Calculated properties

gamma-indium(II) selenide, Mn at an interstitial site
functional: r²SCAN+rVV10
distance from the Mn atom to its nearest neighbour, Se (charge +2): 2.71 Å
distance from the Mn atom to its nearest neighbour, Se (charge +1): 2.55 Å
distance from the Mn atom to its nearest neighbour, Se (charge 0): 2.47 Å

ordered Mg0.125Zn0.875Se [F-43m], Mn replacing Zn, ordered compound, not a random alloy, Wyckoff site 4b, 4 × Se at d_avg = 2.47 Å
functional: HSE06
distance from the Mn atom to its nearest neighbour, Se (charge 0): 2.52 Å
displacement of the Mn atom from the lattice site (charge 0): 0.01 Å